DFT results

boron-doped amorphous silica (4 B per 15 Si, Si30B8O72 supercell), reaction B-O + HF → B-F + H-O of one molecule with one B-O bond, at one 1.36 Å bond picked as typical, with the attacked B bonded to 3 O, and the leaving O to 1 B and 1 Si at an angle of 143° to the bond
functional: r2SCAN on r2SCAN+rVV10 geometries
remark: not checked against measurements; the glass is a bond-switching model
energy of the unreacted molecule adjacent to the bond vs. the isolated molecule and guest-free glass: -0.29 eV